Formula	Space group	Case	Theory	Remark	Result
orthorhombic BaSi2	Pnma	electrons	r2SCAN + spin-orbit coupling	The undoped crystal's own electrons and holes change the coefficient by 10 μV/K or more up to 10¹⁸ per cm³ at 900 K, and the second set's often at heavier doping and lower temperature too. Those values hang on the gap, and on giving electrons and holes the same relaxation time. r2SCAN usually makes a gap too narrow. HSE06 gives these bands a gap of 1.28 eV	largest ratio of power factor to scattering time at 300 K with a thermopower of at least 100 μV/K in magnitude 15 ×10¹⁰ W/(m K² s)
trigonal GeI$_2$La$_2$	#164	hole-type charge carriers	HSE06 + spin-orbit coupling	-	largest ratio of power factor to scattering time at 300 K 38 ×10¹⁰ W/(m K² s); largest ratio of power factor to scattering time at 600 K 59 ×10¹⁰ W/(m K² s); largest ratio of power factor to scattering time at 900 K 65 ×10¹⁰ W/(m K² s)